First-principles data

PtSi4TiZr2 [Pm], silicon-site arsenic (site 2 of 4), ε_biaxial = -2%, strain plane (001) in the ordered-cell basis, As doping level 25% / PBEsol+SOC (remark: doubtful: the average over energy may be far from the value at the Fermi level itself, and can even change the other way) / DOS near E_F (about ±0.4 eV): 0.522 states/eV per atom
Al [I4/mmm], Ag substituting for Al, 1 in 36 / DFT (PBE) / DOS near E_F (about ±0.4 eV): 0.396 states/eV per atom